Calculated properties

A (210)-oriented surface of GeS$_3$Sn (P2$_1$/c) was studied in r2SCAN+rVV10, where its surface energy equals 0.21 J/m².

A (101)-oriented surface of Ag$_2$CdGeSe$_4$ (I$\bar{4}$) was studied in r2SCAN+rVV10, where its surface energy equals 0.42 J/m².